Ca$_2$Pd$_3$As$_3$ [Immm]; r2SCAN meta-GGA; E$_f$: -0.92 eV atom⁻¹
ordered PuBr$_{1.5}$Cl$_{0.5}$ [C2/m]; r2SCAN+U; E$_f$: -2.01 eV atom⁻¹
CaPt$_4$P$_6$ [C2/c]; r2SCAN meta-GGA; E$_f$: -0.94 eV atom⁻¹
K2AgSbBr6 [P21/c]; r2SCAN+rVV10; E$_f$: -1.17 eV atom⁻¹
Ni3Zn2Ga2 [R-3m]; r2SCAN meta-GGA; E$_f$: -0.32 eV atom⁻¹
NaPb2PuCl8 [P2/m]; r2SCAN+U; E$_f$: -1.82 eV atom⁻¹
MnRu [Pm$\bar{3}$m]; r2SCAN meta-GGA; E$_f$: -0.12 eV atom⁻¹
Zn$_2$PaI$_8$ [C2/m]; r2SCAN+rVV10; E$_f$: -0.82 eV atom⁻¹
CsNbS3 [P21/m]; r2SCAN+rVV10; E$_f$: -1.33 eV atom⁻¹
Mn$_2$Ni$_9$Al [P4/mmm]; r2SCAN meta-GGA; E$_f$: -0.27 eV atom⁻¹
La$_2$NiSb [Pnma]; r2SCAN+rVV10; E$_f$: -0.91 eV atom⁻¹
Ba$_4$CaMo$_3$O$_{12}$ [Immm]; r2SCAN+U; E$_f$: -2.76 eV atom⁻¹